formula; case; method; remark; result
adsorbed SiHCH3 on Si-terminated tetragonal MoSi2(112); -; rev-vdW-DF2; this method missed its lab check; formation energy (against CH4(g), SiH4(g) and H2(g)) -0.43 eV
Al(CH3CH(CH2)CH3)Br adsorbed on Al-terminated γ-TiAl(110); -; optB88-vdW//rev-vdW-DF2; the same calculation in rev-vdW-DF2 missed its lab check; formation energy (against Al(s), HBr(g), CH4(g) and H2(g)) -0.20 eV
Al(Me-amd) adsorbed on Ru(10-11); Me-amd: N,N'-dimethylacetamidinate; optB88-vdW//rev-vdW-DF2; the same calculation in rev-vdW-DF2 missed its lab check; formation energy (against Al(s), CH4(g), NH3(g) and H2(g)) 0.60 eV
SiH3 adsorbed on Mo(110); -; RPBE//rev-vdW-DF2; the same calculation in rev-vdW-DF2 missed its lab check; formation energy (against SiH4(g) and H2(g)) -1.61 eV
cyclo[CCCHCHCHCH] adsorbed on Rh(211); -; optB88-vdW//rev-vdW-DF2; the same calculation in rev-vdW-DF2 missed its lab check; formation energy (against CH4(g) and H2(g)) 5.44 eV
CH2CH adsorbate on Mo3Si(110), Si-terminated; -; optB88-vdW//rev-vdW-DF2; the same calculation in rev-vdW-DF2 missed its lab check; formation energy (against CH4(g) and H2(g)) 1.78 eV
single-atom B adsorbate on the Cu(111) facet; -; r2SCAN+rVV10//rev-vdW-DF2; the same calculation in rev-vdW-DF2 missed its lab check; formation energy (against BH3(g) and H2(g)) 0.76 eV
Ti(CH2)Cl3 adsorbate on Al3Ti(110), Al-terminated; -; rev-vdW-DF2; "this method missed its lab check; some starts fell apart, so it may be short-lived"; formation energy (against Ti(s), CH4(g), HCl(g) and H2(g)) -4.58 eV